DFT results

Formula; Symmetry; System; Method; Remark; net magnetization [μB/atom]
FeCoNi3; Cmcm, No. 63; -; DFT (r2SCAN); -; 1.4
CrPO5; P4/n, No. 85; 2D sheet, 1 layer; hybrid DFT (HSE06); -; 0.1
MnPt4Co4; I4/mmm, No. 139; -; DFT-PBEsol; -; 1.3
Nb5Fe (100) surface; Cmmm, No. 65; 4.5 Å film; DFT (r2SCAN); -; 0.0
NiTaO4 (110) surface; I4_1md, No. 109; 9.3 Å film; N12-SX; -; 0.2
VSe2; R3m, No. 160; 2D sheet, 2 layers; DFT (LDA); -; 0.3
Ru2CoNi; Pmmm; -; DFT (LDA); -; 0.3
PuI3; Cmcm, No. 63; 2D sheet, 1 layer; LDA+U+SOC; doubtful: differences from other cells or methods may come from unequal k-meshes, smearings or other settings; 1.2